Calculated properties

Calculations on an adatom of Ni on free-standing puckered monolayer GeS with rev-vdW-DF2 (remark: the same atoms are lower as another defect; not checked against measurements) yield a binding energy of the free neutral atom to the sheet (positive if bound) of 3.56 eV.

With HSE06, we obtain for an adatom of I on free-standing monolayer 2H-MoSe2 (remark: not checked against measurements) a binding energy of the free neutral atom to the sheet (positive if bound) of 0.37 eV.